[r²SCAN-D4//ωB97X-D3(BJ)] gas-phase dissociative electron attachment e⁻ + SiH3(StBu) → SiH2(StBu) + H⁻ (remark: not checked against measurements): reaction threshold energy from thermochemistry at 0 K = 2.89 eV